At the HSE06 level, LiNbIrGa (F-43m) shows a formation energy of -0.76 eV/atom.
According to BEEF-vdW, NbCoAl5 (P4/mmm) has a formation energy of -0.36 eV/atom.
According to r2SCAN, Hf2Ti2MoIr3 (I-4m2) has a formation energy of -0.87 eV/atom.
According to PBEsol, RhPdNi₂Ga₂ (P4mm) has a formation energy of -0.40 eV/atom.
At the r²SCAN+SOC level, scandium monosilicide (Pnma) shows a formation energy of -0.88 eV/atom.
According to PET-OMAD-S (machine-learned potential), ZrCuAl (P-62m) has a formation energy of -0.44 eV/atom.
At the RPA@r²SCAN level, KCl2 (Fm-3m) shows a formation energy of -1.13 eV/atom.
At the r²SCAN+rVV10 level, YTlSeTe (P-6m2) shows a formation energy of -1.42 eV/atom.
According to HSE06, NbRh₃ (P6₃/mmc) (remark: doubtful: it includes the strain energy of another functional's geometry) has a formation energy of -0.69 eV/atom.
At the PBEsol level, Sr₃NbFe₂S₉ (P-3m1) shows a formation energy of -1.07 eV/atom.
According to r2SCAN, K4SnPb3Br12 (I4/m) has a formation energy of -1.49 eV/atom.
At the MS1 level, ordered Cd₀.₆₂₅Hg₀.₃₇₅S (P3m1) (remark: doubtful: it includes the strain energy of another functional's geometry) shows a formation energy of -0.45 eV/atom.
According to RPA@r²SCAN, AlSbSe₄ (P2/m) (remark: doubtful: it includes the strain energy of another functional's geometry) has a formation energy of -0.46 eV/atom.
At the PBEsol+D3(BJ) level, Mg4Bi2N (I4/mmm) (remark: doubtful: it includes the strain energy of another functional's geometry) shows a formation energy of -0.49 eV/atom.
At the r²SCAN+D3(BJ) level, MgSn₃O₄ (I4mm) shows a formation energy of -1.73 eV/atom.
At the r2SCAN level, Sb₂O₂Se (Immm) shows a formation energy of -0.75 eV/atom.